Calculated properties

## monoclinic hafnium oxide, point defect Br$_\text{O}$, O site type: 3 × Hf at mean 2.08 Å, spin polarization 0 μB at q = +3 and 1 μB at q = +2
DD-r²SCAN + one-dimensional multiphonon theory with HSE06 coupling results
remark: it has rearranged away from the named sites; a lower electronic state was found; one charge is never the lowest (negative U); from an extrapolated curve; other routes probably dominate; such values missed their lab check badly, and real capture can be far faster
σ$_{n}$ (direct multiphonon, 300 K, q = +3): 1e-17 cm²

## β-silicon nitride, point defect Sn$_\text{Si}$, spin state with total moment 1 μB for defect charge -1 and 0 μB for defect charge -2
r²SCAN + one-dimensional multiphonon theory with HSE06 coupling results
remark: one charge is never the lowest (negative U); it has rearranged away from the named sites; one vibration describes it poorly; other routes probably dominate; such values missed their lab check badly, and real capture can be far faster
σ$_{p}$(T = 300 K) for direct multiphonon capture of a hole at a defect of charge -2: 1.5e-19 cm²

## 4H-silicon carbide (P6$_{3}$mc, hexagonal), point defect Ni$_\text{i}$, spin state with total moment 1 μB for defect charge +1 and 0 μB for defect charge 0
r²SCAN + one-dimensional multiphonon theory with HSE06 coupling results
remark: near or past the s-wave limit, so it only shows fast capture; such values missed their lab check badly, and real capture can be far faster
σ$_{p}$(T = 300 K) for direct multiphonon capture of a hole at a defect of charge 0: 2.7e-14 cm²